Formula; Method; Remark; log10 of the upper limit to the rate constant in s⁻¹ at 300 °C in 100 Pa of N2
gas-phase reaction RuO3 → RuO + O2; transition-state theory on CCSD(T)//PBE0-D3(BJ) with Lindemann falloff; "the same calculation in ωB97M-V missed its lab check on main-group rates; the saddle lies below the separated products; a large T1 diagnostic; spin-orbit coupling is treated only roughly; the program warned about an electronic state; the products need a change of spin"; -30.8